Simulation summary

Ge6Pd7Sc4 (Im-3m) was studied in r2SCAN, where its electrons per atom (filled shells, Sc 3d) equals 1.8, its band centre from the Fermi level (filled shells, Sc 3d) equals -2.51 eV, its electrons per atom (filled shells, Pd 4d) equals 9.2, its band centre from the Fermi level (filled shells, Pd 4d) equals -4.00 eV, its electrons per atom (filled shells, Ge 4s) equals 1.5 and its band centre from the Fermi level (filled shells, Ge 4s) equals -9.09 eV.